Computed values

crystal  space group  theory  m*_DOS,e [m_0]  electron effective mass in the lightest direction [m_0]  effective electron mass mn* in the direction of largest mass [m_0]  energy of the next band above the CBM at the same k-point, relative to the CBM [eV]  hole density-of-states effective mass [m_0]  hole effective mass in the lightest direction [m_0]
Mg2SnO4  No. 160  r²SCAN  0.29  0.29  0.32  3.22  6.78  2.96
HfS3  P21/m  r²SCAN+rVV10  1.36  0.28  14.23  0.79  2.13  0.41
MgTe  Fm-3m  r²SCAN  0.529  0.241  0.241  2.55  4.15  0.585
SrCu2SiSe4  I222  r²SCAN  0.396  0.318  0.528  1.38  0.44  0.301
PdSc2RuTe2  No. 115  r²SCAN  0.78  0.44  2.30  0.29  0.93  0.34
TiGeO3  R-3  r²SCAN+rVV10  7.35  1.88  2.39  0.44  0.62  0.54
Pb2HgO2Cl2  No. 12  r²SCAN+rVV10  0.61  0.40  1.01  0.78  1.02  0.91
ZnIn2Te4  I-4  r²SCAN+rVV10  0.15  0.14  0.20  0.40  1.27  0.47